Calculated properties

compound & symmetry & functional & result \\
\hline
trigonal AlMo$_{3}$Si$_{2}$ON$_{8}$H$_{3}$(11-20) slab & P3m1 & r²SCAN+D4 & surface formation energy 2.95 J m-2 \\
tetragonal Sr$_{16}$Ti$_{6}$IrTaO$_{32}$ & P4/mmm & r²SCANh & computed E$_{gap}$ with SO coupling 1.31 eV; mass per unit volume 5.59 g/cc; signed distance to the hull of all other phases (positive above) -4 meV per atom \\